Simulation summary

r²SCAN+rVV10 predicts that delta-Sb2Te has a magnetic moment per atom of 0.0 Bohr magnetons per atom. GGA-PBEsol predicts that monoclinic AgMgIn2V3O12 (space group C2/c) has a magnetic moment per atom of 0.0 Bohr magnetons per atom. r²SCAN predicts that orthorhombic Ca2CrTc2O12 (space group Pbcn) has a magnetic moment per atom of 0.0 Bohr magnetons per atom. r²SCAN predicts that tetragonal Ta31Sb5Se4 (space group P4) (remark: the magnetic order is undecided) has a magnetic moment per atom of 0.0 Bohr magnetons per atom. r²SCAN gives orthorhombic Nb3Mn2Si3 (space group Cmcm) a magnetic moment per atom of 0.0 Bohr magnetons per atom. r²SCAN+rVV10 predicts that CuCrO4 (space group Cmcm) has a magnetic moment per atom of 0.0 Bohr magnetons per atom. HSE predicts that Mn12Ge11SiO36 (space group P1) (remark: the magnetic order is undecided) has a magnetic moment per atom of 0.0 Bohr magnetons per atom. r²SCAN gives triclinic Ba7Ir2O14 (space group P1) a magnetic moment per atom of 0.0 Bohr magnetons per atom. r²SCAN+D4 gives rhombohedral YGeAsTe (space group R3m) a magnetic moment per atom of 0.0 Bohr magnetons per atom. r²SCAN+rVV10 predicts that Tl2ZnCl4 (space group Pnma) has a magnetic moment per atom of 0.0 Bohr magnetons per atom. r²SCAN gives orthorhombic nickel digermanide (space group Pnnm) a magnetic moment per atom of 0.0 Bohr magnetons per atom. r²SCAN gives monoclinic Cu2IrO3 (space group C2/m) a magnetic moment per atom of 0.2 Bohr magnetons per atom. r²SCAN gives tetragonal Ti5Ge4 (space group P4_12_12) a magnetic moment per atom of 0.0 Bohr magnetons per atom. r²SCAN predicts that rhombohedral Mg3Sc5N7 (space group R3m) has a magnetic moment per atom of 0.0 Bohr magnetons per atom. r²SCAN predicts that orthorhombic BaZrP2 (space group Pmmn) has a magnetic moment per atom of 0.0 Bohr magnetons per atom. r²SCAN gives cubic La2ReH6 (space group Fm-3m) a magnetic moment per atom of 0.0 Bohr magnetons per atom. HSE predicts that Cu2GeO3 (space group P63/mmc) has a magnetic moment per atom of 0.0 Bohr magnetons per atom. r²SCAN predicts that Ti3Sn2B4 (space group Immm) has a magnetic moment per atom of 0.0 Bohr magnetons per atom. r²SCAN+rVV10 predicts that tetragonal Ra2InSb2F (space group P-4m2) has a magnetic moment per atom of 0.0 Bohr magnetons per atom. r²SCAN+rVV10 gives rhombohedral EuCd7Zn8Te8Se8 (space group R3m) (remark: the magnetic order is undecided) a magnetic moment per atom of 0.0 Bohr magnetons per atom. HSEsol predicts that Mg25Al2O28 (space group C2/m) has a magnetic moment per atom of 0.0 Bohr magnetons per atom. r²SCAN predicts that hexagonal Sc3B4Sb (space group P-6m2) has a magnetic moment per atom of 0.0 Bohr magnetons per atom. r²SCAN+rVV10 gives Na2Sc3Te4 (space group P-3m1) a magnetic moment per atom of 0.0 Bohr magnetons per atom. r²SCAN predicts that cubic Ga16BiAs15 (space group I-43m) has a magnetic moment per atom of 0.0 Bohr magnetons per atom. r²SCAN+D4 gives Y2O2Te (space group I4/mmm) a magnetic moment per atom of 0.0 Bohr magnetons per atom. r²SCAN predicts that CaGd3Tb4N8 (space group Cmmm) (remark: 4f moments left out) has a magnetic moment per atom of 1.3 Bohr magnetons per atom. r²SCAN+rVV10 predicts that D03 TaW3 has a magnetic moment per atom of 0.0 Bohr magnetons per atom. r²SCAN gives monoclinic Sc2GeO5 (space group C2/c) a magnetic moment per atom of 0.0 Bohr magnetons per atom. HSE06+D3 gives orthorhombic CuBSe2 (space group Pna2_1) a magnetic moment per atom of 0.0 Bohr magnetons per atom. r²SCAN predicts that NaLiMg2Zn2Al2Te8 (space group P-4) has a magnetic moment per atom of 0.0 Bohr magnetons per atom. r²SCAN gives tetragonal V3WRe3Os2Al (space group I4/mmm) a magnetic moment per atom of 0.0 Bohr magnetons per atom. r²SCAN gives orthorhombic LiY8Cu3P4O8 (space group Aem2) a magnetic moment per atom of 0.0 Bohr magnetons per atom.